We ran r2SCAN with HSE06 band edges on a v_Sr center in Sr2Al6O11 (space group Pnnm) (site 4g at 0.04 0.15 0) (remark: further charges may be stable) and found that its PL band width W(300 K) for electron capture by the -1 state is 0.81 eV.
We ran DD-RSH-CAM on a Cl_O center in orthorhombic perovskite barium metatitanate (site 4e at 0.5 0.24 0.27) (remark: further charges may be stable; By its imaginary polar vibration the perfect crystal would distort at 0 K, and these numbers are for the undistorted form) and found that its free-to-bound emission linewidth at 300 K (hole capture in charge state 0) is 0.78 eV.
When a C_O center in KScO2 (space group R-3m) is calculated with r2SCAN with HSE06 band edges (remark: further charges may be stable), the PL band width W(300 K) for electron capture by the +4 state is 0.80 eV.
When a N_Se center in GeAsSe (space group Pnna) is calculated with r2SCAN+rVV10 with HSE06 band edges, the PL band width W(300 K) for electron capture by the 0 state is 0.30 eV.
When a Sm_La center in tetragonal lanthanum oxide fluoride is calculated with r2SCAN with HSE06 band edges, the free-to-bound emission linewidth at 300 K (hole capture in charge state -1) is 0.57 eV.
When O on S's site in RuSbS (space group P21/c) is calculated with r2SCAN with HSE06 band edges (remark: further charges may be stable), the free-to-bound emission linewidth at 300 K (hole capture in charge state -1) is 0.29 eV.
When a N_S center in BiGa2S4 (space group P4/nnc) is calculated with r2SCAN with HSE06 band edges, the PL band width W(300 K) for electron capture by the 0 state is 0.46 eV.
When Mo vacancy in MoSeS (space group P-3m1) is calculated with r2SCAN+rVV10 with HSE06 band edges (remark: further charges may be stable), the free-to-bound emission linewidth at 300 K (hole capture in charge state -2) is 0.17 eV.
We ran r2SCAN with HSE06 band edges on a v_Ca center in dicalcium stannate (space group Pbam) (remark: further charges may be stable) and found that its PL band width W(300 K) for electron capture by the -1 state is 0.66 eV.
We ran r2SCAN with HSE06 band edges on a C_O center in MgTeO4 (space group P2/c) (site 4g at 0.28 0.4 0.07) and found that its free-to-bound emission linewidth at 300 K (hole capture in charge state 0) is 0.59 eV.
We ran r2SCAN+rVV10 with HSE06 band edges on a v_Sb center in BaCaMgSbP (space group Cmc21) (remark: further charges may be stable) and found that its PL band width W(300 K) for electron capture by the +2 state is 0.28 eV.
We ran r2SCAN+rVV10 with HSE06 band edges on Tm vacancy in CsTmS2 (space group R-3m) (remark: further charges may be stable) and found that its PL band width W(300 K) for electron capture by the -2 state is 0.39 eV.
When a v_Se center in CsTbZnSe3 (space group Cmcm) (site 8f at 0 0.38 0.56) is calculated with r2SCAN+rVV10 with HSE06 band edges (remark: further charges may be stable), the PL band width W(300 K) for electron capture by the +1 state is 0.48 eV.
When a Na_Cd center in Suzuki phase Na6CdCl8 is calculated with r2SCAN with HSE06 band edges (remark: further charges may be stable), the PL band width W(300 K) for electron capture by the 0 state is 0.75 eV.
We ran r2SCAN with HSE06 band edges on a N_O center in wolframite-type indium orthoniobate (site 4g at 0.29 0.4 0.06) and found that its PL band width W(300 K) for electron capture by the 0 state is 0.65 eV.
We ran r2SCAN with HSE06 band edges on a Cl_O center in cubic scandium sesquioxide and found that its free-to-bound emission linewidth at 300 K (hole capture in charge state 0) is 0.67 eV.